Simulation summary

Q: What does HSE06+SOC give for holes in GaAl7O12 (R-3)?
A: The thermoelectric power at 900 K and a carrier density of 1e+18 cm⁻³ is 840 μV/K, the thermoelectric power at 900 K and a carrier density of 1e+19 cm⁻³ is 642 μV/K, the thermoelectric power at 900 K and a carrier density of 1e+20 cm⁻³ is 444 μV/K and the thermoelectric power at 900 K and a carrier density of 1e+21 cm⁻³ is 246 μV/K.

Task: estimate the r2SCAN+SOC result for electrons in BaSrAuSb (F-43m) (remark: The undoped crystal's own electrons and holes change the coefficient by 10 μV/K or more up to 10¹⁹ per cm³ at 900 K, and the second set's often at heavier doping and lower temperature too. Those values hang on the gap, and on giving electrons and holes the same relaxation time. r2SCAN usually makes a gap too narrow. HSE06 gives these bands a gap of 0.85 eV).
Answer: thermoelectric power at 900 K and a carrier density of 1e+18 cm⁻³ -237 μV/K, thermoelectric power at 900 K and a carrier density of 1e+19 cm⁻³ -462 μV/K, thermoelectric power at 900 K and a carrier density of 1e+20 cm⁻³ -292 μV/K and thermoelectric power at 900 K and a carrier density of 1e+21 cm⁻³ -130 μV/K

Task: estimate the r2SCAN+SOC result for free holes in TmRh₃C (Pm3̄m, cubic) (remark: The undoped crystal's own electrons and holes change the coefficient by 10 μV/K or more up to 10²⁰ per cm³ at 300 K, up to 10²¹ at 600 K and up to 10²¹ at 900 K, and the second set's often at heavier doping and lower temperature too. Those values, of which some even have their sign reversed, hang on the overlap, and on giving electrons and holes the same relaxation time. r2SCAN can close a real gap. In the DFT code and without spin-orbit coupling, HSE06 gives these bands no gap).
Answer: thermoelectric power at 900 K and a carrier density of 1e+18 cm⁻³ 2 μV/K, thermoelectric power at 900 K and a carrier density of 1e+19 cm⁻³ 2 μV/K, thermoelectric power at 900 K and a carrier density of 1e+20 cm⁻³ 6 μV/K and thermoelectric power at 900 K and a carrier density of 1e+21 cm⁻³ 49 μV/K

Task: estimate the r2SCAN+SOC result for holes in CaZrGe2O7 (C2).
Answer: thermoelectric power at 900 K and a carrier density of 1e+18 cm⁻³ 828 μV/K, thermoelectric power at 900 K and a carrier density of 1e+19 cm⁻³ 630 μV/K, thermoelectric power at 900 K and a carrier density of 1e+20 cm⁻³ 432 μV/K and thermoelectric power at 900 K and a carrier density of 1e+21 cm⁻³ 236 μV/K

Q: What does r2SCAN+SOC give for electron transport in Na₃AgO₂ (Ibam, orthorhombic)?
A: The thermoelectric power at 900 K and a carrier density of 1e+18 cm⁻³ is -589 μV/K, the thermoelectric power at 900 K and a carrier density of 1e+19 cm⁻³ is -391 μV/K, the thermoelectric power at 900 K and a carrier density of 1e+20 cm⁻³ is -202 μV/K and the thermoelectric power at 900 K and a carrier density of 1e+21 cm⁻³ is -63 μV/K.

Q: What does r2SCAN+SOC give for electrons in CuBS2 (I-42d)?
A: The thermoelectric power at 900 K and a carrier density of 1e+18 cm⁻³ is -597 μV/K, the thermoelectric power at 900 K and a carrier density of 1e+19 cm⁻³ is -402 μV/K, the thermoelectric power at 900 K and a carrier density of 1e+20 cm⁻³ is -232 μV/K and the thermoelectric power at 900 K and a carrier density of 1e+21 cm⁻³ is -108 μV/K.

Task: estimate the r2SCAN+SOC result for free holes in NaCuTe (P4/nmm, tetragonal).
Answer: thermoelectric power at 900 K and a carrier density of 1e+18 cm⁻³ 650 μV/K, thermoelectric power at 900 K and a carrier density of 1e+19 cm⁻³ 461 μV/K, thermoelectric power at 900 K and a carrier density of 1e+20 cm⁻³ 276 μV/K and thermoelectric power at 900 K and a carrier density of 1e+21 cm⁻³ 127 μV/K

Task: estimate the r2SCAN+SOC result for free holes in Ir₄Si₅ (P2₁/m, monoclinic) (remark: The undoped crystal's own electrons and holes change the coefficient by 10 μV/K or more up to 10²¹ per cm³ at 300 K, up to 10²¹ at 600 K and up to 10²¹ at 900 K, and the second set's often at heavier doping and lower temperature too. Those values, of which some even have their sign reversed, hang on the overlap, and on giving electrons and holes the same relaxation time. HSE06 gives these bands no gap).
Answer: thermoelectric power at 900 K and a carrier density of 1e+18 cm⁻³ -4 μV/K, thermoelectric power at 900 K and a carrier density of 1e+19 cm⁻³ -4 μV/K, thermoelectric power at 900 K and a carrier density of 1e+20 cm⁻³ -4 μV/K and thermoelectric power at 900 K and a carrier density of 1e+21 cm⁻³ -7 μV/K